DFT results

Co2CuTi3 (P-3m1, trigonal) by WC (remark: doubtful: it includes the strain energy of another functional's geometry) → formation energy per atom -0.3 eV/atom
F3Mn (Pm-3m, cubic), FM by DFT (PBEsol) → formation energy per atom -2.4 eV/atom [experimental value: F3Mn (C2/c): formation enthalpy -261 kcal/mol (298.15 K)]
NbSn2 (Fddd, orthorhombic) by SevenNet-0 (machine-learned potential) → formation energy per atom -0.2 eV/atom
B2 BiU by hybrid DFT (HSE06) → formation energy per atom -0.5 eV/atom [experimental value: BiU (Fm-3m): formation enthalpy -17.6 kcal/mol (298 K)]